Simulation summary

[DFT-HSE06] monoclinic ZrO2 (P21/c), Mo on Zr's site, charge 0, spin 1, about C1 symmetry, nucleus: Zr with 7 O at 2.05 to 2.28 Å, 3.43 Å from the atom with the most spin (remark: not checked against measurements): quadrupolar coupling constant of ⁹¹Zr = -21.4 MHz, asymmetry of the EFG tensor = 0.22